At the PBEsol on HSE06 geometries level, Fe on In's site in bixbyite In2O3 in Ia-3 (charge 0, spin 5/2, on the In site with 6 O at a mean 2.19 Å, about C2 symmetry, nucleus: In with 6 O at 2.13 to 2.24 Å, 3.82 Å from the atom with the most spin, mean of 2 alike) (remark: the isotropic part lacks core polarization) shows an indium-115 isotropic HFC constant of 6.37 MHz and an anisotropic ¹¹⁵In hyperfine interaction constant b (A∥ = a + 2b) of 0.90 MHz. At the PBEsol on HSE06 geometries level, Cr substituting for Ga in IGZO in P2/m (Ga and Zn ordered in rows, charge +2, spin 1/2, about Cs symmetry, nucleus: In with 6 O at 2.13 to 2.27 Å, 3.61 Å from the atom with the most spin, mean of 2 alike) (remark: the isotropic part lacks core polarization) shows an indium-115 isotropic HFC constant of 54.5 MHz and an anisotropic ¹¹⁵In hyperfine interaction constant b (A∥ = a + 2b) of 3.32 MHz.